Formula; Symmetry; Functional; Result
Pd3CuS; P21; r2SCAN; "ε′(633 nm) -6.3; imaginary part of the dielectric constant at a wavelength of 633 nm 22"
tetragonal Al4 Co3 Ru1; P4/mmm, tetragonal; r2SCAN; "imaginary part of the dielectric constant due to interband transitions at 0.5 eV 50; imaginary part of the dielectric constant due to interband transitions at 0.75 eV 30; imaginary part of the dielectric constant due to interband transitions at 1 eV 27; imaginary part of the dielectric constant due to interband transitions at 1.25 eV 22; imaginary part of the dielectric constant due to interband transitions at 1.5 eV 19; imaginary part of the dielectric constant due to interband transitions at 2 eV 16"
orthorhombic Ir1 Y1 Zr1; Pnma, orthorhombic; r2SCAN; atomic volume 22.4 Å³ per atom
orthorhombic Ba1 Ge3 Sr1; Cmmm, orthorhombic; r2SCAN; "strontium electric field gradient (Vzz) 6.49 ×10²¹ V/m²; asymmetry parameter η of the Sr EFG tensor 0.52; size of the Sr NMR quadrupolar coupling CQ 47.9 MHz; highest ν_NQR(Sr) 7.81 MHz"
triclinic Cr7 O12 Ti1; P1, triclinic; r2SCAN+U; atomic volume 9.8 Å³ per atom
hexagonal Ga1 La3 Ni1 S7; P6_3, hexagonal; r2SCAN; bulk modulus K 58 GPa
tetragonal Al1 Bi2 Hf4; I4/mcm, tetragonal; r2SCAN; density of states at the Fermi energy 0.65 per eV per atom
trigonal Ag3 Au2 La4; P-3m1, trigonal; r2SCAN; "imaginary part of the dielectric constant due to interband transitions at 3 eV 7.1; imaginary part of the dielectric constant due to interband transitions at 5 eV 6.5"
tetragonal Cu1 Ge3 Pd4 Sr2; P-4m2, tetragonal; r2SCAN; "imaginary part of the dielectric constant due to interband transitions at 3 eV 7.2; imaginary part of the dielectric constant due to interband transitions at 5 eV 5.4"
orthorhombic As1 Ge1 Sc2; Cmcm, orthorhombic; r2SCAN; "imaginary part of the dielectric constant due to interband transitions at 3 eV 14; imaginary part of the dielectric constant due to interband transitions at 5 eV 9.1"
Pt2CuAl; I4/mmm; r2SCAN; ΔHf -0.76 eV per atom
CuAuZn3; Cmcm; r2SCAN; "volume-normalized absorption cross section of a small nanosphere in water (400–700 nm) 15 μm²/μm³; volume-normalized absorption cross section of a small nanosphere in water (700–1350 nm) 2.2 μm²/μm³"